Simulation summary

[r2SCAN on r2SCAN+rVV10 geometries] a-SiO₂ (4.1 OH/nm²), C atom (in a molecule with no bond to the surface; bonded to 3 H and C; one of 3 alike) of intact adsorbed tBuNH2, coverage 0.69 per nm² (remark: one small patch, and a learned potential made the glass; the surface is metastable, as it has a lower form; at best metastable, as a reacted form is lower): Bader atomic charge q(C) in the electronic ground state = -0.05 e, C Bader charge (core-hole state, incl. hole charge) = -1.12 e, Bader electrons gained by the adsorbate upon core-hole creation (overestimates the charge transfer) = 0.06, initial-state ΔBE(C 1s) range across like atoms (max − min) = 0.10 eV
[r2SCAN on r2SCAN+rVV10 geometries] hydroxyl-terminated monoclinic HfO₂ (1̄11) (terminal OH: 2.3 nm⁻², bridging OH: 2.3 nm⁻², H₂O: 2.3 nm⁻²), C atom (bonded to O and 2 C) of intact adsorbed hexafluoroacetylacetone (enol), coverage 0.76 per nm² (remark: at best metastable, as a reacted form is lower; a bond of the surface opens): Bader atomic charge q(C) in the electronic ground state = 0.85 e, C Bader charge (core-hole state, incl. hole charge) = -0.32 e, Bader electrons gained by the adsorbate upon core-hole creation (overestimates the charge transfer) = 0.24